Computed values

surface reaction SiHOC(CH3)(CHC(CH3)(O))_ads → acac_ads + SiH_ads on Rh(100), acac: acetylacetonate
functional: optB88-vdW//rev-vdW-DF2
remark: not checked against measurements
reaction energy relative to isolated adsorbed species, without coadsorbate interactions: -0.34 eV